Calculated properties

At the r²SCAN level, monoclinic Ca₃MgZn₃ (P2₁/m, #11) shows an imaginary part of the interband dielectric function at 3 eV of 3.3 and an imaginary part of the interband dielectric function at 5 eV of 4.2.
According to r²SCAN, orthorhombic AgCu₂In₂MgY₃ (Amm2, #38) has an imaginary part of the interband dielectric function at 3 eV of 12 and an imaginary part of the interband dielectric function at 5 eV of 6.9.
At the r²SCAN level, tetragonal N₄Ti₄V (I4/m, #87) shows an imaginary part of the interband dielectric function at 0.5 eV of 72, an imaginary part of the interband dielectric function at 0.75 eV of 52, an imaginary part of the interband dielectric function at 1 eV of 41, an imaginary part of the interband dielectric function at 1.25 eV of 34, an imaginary part of the interband dielectric function at 1.5 eV of 29 and an imaginary part of the interband dielectric function at 2 eV of 21.
At the r²SCAN level, alpha2-trititanium aluminide shows an imaginary part of the interband dielectric function at 3 eV of 16 and an imaginary part of the interband dielectric function at 5 eV of 6.8.